According to r²SCAN+rVV10, NdHf3S6 (I41/amd, No. 141) has a reflectance contrast between polarisations at 633 nm of 0 points, an average interband ε2 from 800 to 2500 nm of 13.9, a volume-normalized absorption cross-section of a small spherical particle in water, averaged over λ = 700–1350 nm of 26.2 μm² per μm³ and a volume-normalized absorption cross-section of a small spherical particle in water, averaged over λ = 400–700 nm of 11.3 μm² per μm³.
According to r²SCAN, AlHF2 (C2/c, No. 15) has a shear modulus of elasticity of 57 GPa and a Young's modulus E of 117 GPa.
At the Boltzmann equation in PET-MAD, on a structure that the potential relaxed and DFT didn't level, ZnGa2GeN4 (I-42m, No. 121) (temperature: 300) shows a MLIP-BTE ⟨κ_lat⟩ at 300 K of 89.77 W/m·K, a largest eigenvalue of the κl tensor at 300 K (MLIP + BTE) of 89.85 W/m·K, a LTC in the most thermally resistive direction at 300 K from the phonon Boltzmann equation with MLIP force constants of 89.73 W/m·K, a ratio of largest to smallest principal lattice thermal conductivity at 300 K from the phonon Boltzmann equation with a machine-learnt potential of 1.00, an isotropic average of κl at 300 K in the absence of isotopic disorder (MLFF-based Boltzmann transport calculation) of 100.25 W/m·K and an average phonon broadening relative to mode frequency at 300 K from the BTE with a machine-learning force field of 0.40 %.
At the r²SCAN level, SrCuB3As (I4/mmm) shows an E_form of -0.54 eV atom⁻¹.
According to AMSET without the carriers' screening of phonons (r²SCAN's bands fitted to HSE06's, with spin-orbit coupling), Ba2CdAsP (Cmc21) has a ratio of POP to total scattering rate for electrons in the pristine crystal at T = 900 K of 98 %, an n-type power factor anisotropy at 900 K (AMSET, best-axis peak over worst-axis value at the same doping) of 206.6, a peak n-type thermoelectric power factor S²σ at 900 K along the most favorable axis, from AMSET of 15.2 μW/(cm K²), an AMSET n-type conductivity at 900 K for n = 10¹⁹ cm⁻³ of 40 S/cm and a μe (n = 10¹⁹ cm⁻³, 900 K, AMSET) of 25 cm2/V·s.
At the Boltzmann equation in r²SCAN, with Si's mass set to 72.6 level, BeSiP2 (I-42d, No. 122) (temperature: 300, mass of: Si, mass: 72.6) shows an orientation-averaged phonon thermal conductivity at 300 K from the Boltzmann transport equation using r²SCAN and a modified mass for one element of 86.86 W/m·K, a lattice thermal conductivity along the most conductive direction at 300 K (BTE, r2SCAN, atomic mass of one element changed) of 92.19 W/m·K, a r2SCAN BTE phonon thermal conductivity κph in the direction of poorest heat conduction at 300 K, with one element assigned a different mass of 84.19 W/m·K, a lattice thermal conductivity anisotropy κ_max/κ_min at 300 K with one element's mass changed (BTE, r2SCAN) of 1.10, an isotopically pure average lattice thermal conductivity at 300 K (r2SCAN, BTE, one element's mass changed) of 93.66 W/m·K and a r²SCAN BTE mode-averaged phonon linewidth normalized by frequency at 300 K with mass substitution on one element of 0.22 %.
According to Boltzmann equation in r²SCAN, K2CuVSe2S2 (C2/c, No. 15) (temperature: 300) has an average lattice thermal conductivity at 300 K (r2SCAN) of 0.58 W/m·K, a minimum principal component of κph(300 K) from the BTE at the r²SCAN level of 0.34 W/m·K, a κL,max/κL,min at 300 K (r2SCAN, BTE) of 2.75, a mean relative phonon linewidth at 300 K (BTE, r2SCAN) of 6.51 % and a coherence fraction κC/(κP + κC) at 300 K from r2SCAN BTE calculations of 24.04 %.
At the r²SCAN level, PdHfO4 (Cmmm, No. 65) shows a B0 of 225 GPa.
Measurements on ZnTe (F-43m) find a density of 5.636 g/cm³ (300 K) and a cohesive energy of 2.28 eV per atom (printed per chemical bond, four bonds per atom pair). According to r²SCAN+rVV10, ZnTe (F-43m) has a crystallographic density Dx of 5.70 g/cm^3, an E_compound − E_competing phases of -363 meV/atom and an atomization energy per atom of 2.63 eV atom⁻¹.
At the PBE0 level, RbScTi2O6 (R-3, No. 148) shows a total (electronic + ionic) dielectric constant of 19.5.
According to r²SCAN+rVV10, CuSi2N3 (Cmc21, No. 36) has a shear modulus of elasticity of 112 GPa and a Young's modulus E of 281 GPa.
At the r²SCAN level, the (001) surface of K2GeTe4 (Pnma, No. 62) (remark: perhaps lowered by a distortion) shows a specific surface energy of 0.21 J/m^2.
Measurements on Hf2S (P63/mmc) find a density of 11 g/cm³ (x-ray). According to r²SCAN, Hf2S (P-3m1, No. 164) (NSP calculation) has a crystallographic density Dx of 11.18 g/cm^3, an atomization energy per atom of 6.41 eV atom⁻¹ and a density of states at the Fermi energy of 0.242 per eV per atom.
According to r²SCAN+U+rVV10, HfV2O7 (R-3, No. 148) has a crystallographic density Dx of 3.95 g/cm^3 and an E_compound − E_competing phases of 0 meV/atom.
According to AMSET without the carriers' screening of phonons (r²SCAN's bands fitted to HSE06's, with spin-orbit coupling), Mg2As2Te2Se3 (P-3m1, No. 164) (temperature: 600, bands: hse06, carriers: electrons, doping: 19) has an AMSET thermopower at n = 10¹⁹ cm⁻³ and T = 600 K of -311 μV K⁻¹, an n-type PF_max at 600 K calculated with AMSET of 21.2 μW/(cm K²), a peak n-type thermoelectric power factor S²σ at 600 K along the most favorable axis, from AMSET of 29.5 μW/(cm K²), an n-type power factor anisotropy at 600 K (AMSET, best-axis peak over worst-axis value at the same doping) of 6.3 and a maximum figure of merit zT under electron doping at 600 K using an assumed lattice thermal conductivity of 0.64.
At the derived from AMSET without the carriers' screening of phonons (r²SCAN's bands fitted to HSE06's, with spin-orbit coupling), and from the phonons' Boltzmann equation (r²SCAN) level, AcAs (Fm-3m) (temperature: 900, bands: hse06, carriers: electrons, doping: 19) shows a figure of merit zT at 900 K and optimal electron doping, with κl scaled from its 300 K value of 0.47.
At the r²SCAN+rVV10 level, Cs2Zn3SiTe6 (C2/c, No. 15) shows a volume per atom of 35.0 Å3/atom.
At the r²SCAN level, Cu3Si (Pmmn, No. 59) shows a volume per atom of 11.6 Å3/atom.
At the r²SCAN+rVV10 level, chalcopyrite In0.5Ga0.5Sb shows a magnetic moment per atom of 0.00 μB per atom.
At the r²SCAN+rVV10 level, CdSnSb2 (I-42d) shows a magnetic moment per atom of 0.00 μB per atom.
At the r²SCAN+U level, MgFeV2O7 (Cc, No. 9) shows a magnetic moment per atom of 0.00 μB per atom.
According to LDA, the (011) surface of ordered SnSb0.5As1.5 (Immm, No. 71) has a work function φ of 4.76 eV.
At the r²SCAN level, the (31-1) surface of Zr3Ti5Re (P1) shows a specific surface energy of 1.96 J/m^2.
According to AMSET without the carriers' screening of phonons (r²SCAN's bands fitted to HSE06's, with spin-orbit coupling), GaGeAsTe (R3m, No. 160) (temperature: 300, bands: hse06, carriers: electrons, doping: 19) has an AMSET thermopower at n = 10¹⁹ cm⁻³ and T = 300 K of -171 μV K⁻¹, an n-type PF_max at 300 K calculated with AMSET of 38.3 μW/(cm K²), a peak n-type thermoelectric power factor S²σ at 300 K along the most favorable axis, from AMSET of 44.1 μW/(cm K²), an n-type power factor anisotropy at 300 K (AMSET, best-axis peak over worst-axis value at the same doping) of 1.7 and a maximum figure of merit zT under electron doping at 300 K using an assumed lattice thermal conductivity of 0.44.
According to AMSET without the carriers' screening of phonons (r²SCAN's bands fitted to HSE06's, with spin-orbit coupling), NaMo2O4 (P-1, No. 2) (temperature: 900, bands: hse06, carriers: electrons, doping: 19) has an electron mobility at 900 K (AMSET) of 3 cm2/V·s, a second-best-axis μn at 900 K computed with AMSET of 0.0 cm2/V·s, a ratio of POP to total scattering rate for electrons in the pristine crystal at T = 900 K of 98 %, a Fröhlich scattering rate for electrons in the pristine material at 900 K of 670.7 per ps, a μe (n = 10¹⁹ cm⁻³, 900 K, AMSET) of 3 cm2/V·s and an AMSET n-type conductivity at 900 K for n = 10¹⁹ cm⁻³ of 7 S/cm.
According to BSE on r²SCAN, NF3 (R-3) has a linear dichroism in F K-edge XAS of 2.96 Mb and an E_CBM − E_peak for the first F K-edge XANES peak (BSE) of 8.8 eV.
According to r²SCAN, KZr2Ni2BiSb2 (P3m1, No. 156) has a crystallographic density Dx of 6.66 g/cm^3, an E_compound − E_competing phases of 15 meV/atom and an atomization energy per atom of 4.27 eV atom⁻¹.
According to r²SCAN+D4, Bi2Ge3Se6 (P21, No. 4) has an E_form of -0.28 eV atom⁻¹.
At the r²SCAN level, Tc2Os3C (P-6m2, No. 187) shows a crystallographic density Dx of 17.06 g/cm^3, an E_compound − E_competing phases of 39 meV/atom, an atomization energy per atom of 7.45 eV atom⁻¹ and a density of states at the Fermi energy of 0.46 per eV per atom.
At the Boltzmann equation in PET-MAD, on a structure that the potential relaxed and DFT didn't level, AgInO2 (R-3m, No. 166) (temperature: 300, grain: 50) shows a MLIP-BTE ⟨κ_lat⟩ at 300 K of 15.12 W/m·K, a largest eigenvalue of the κl tensor at 300 K (MLIP + BTE) of 18.36 W/m·K, a LTC in the most thermally resistive direction at 300 K from the phonon Boltzmann equation with MLIP force constants of 13.50 W/m·K, a ratio of largest to smallest principal lattice thermal conductivity at 300 K from the phonon Boltzmann equation with a machine-learnt potential of 1.36, an isotropic average of κl at 300 K in the absence of isotopic disorder (MLFF-based Boltzmann transport calculation) of 15.20 W/m·K and an average phonon broadening relative to mode frequency at 300 K from the BTE with a machine-learning force field of 5.91 %.
According to Meep, on r²SCAN+D4 with the gap of HSE06, Ga4HfSe6 (R-3m, No. 166) has a wire-grid PER at 248 nm of 50.1 dB and a wire-grid polarizer transmittance at 248 nm of 29 %.
According to r²SCAN, BaHfInP3 (Cmcm, No. 63) has a shear modulus of elasticity of 30 GPa and a Young's modulus E of 77 GPa.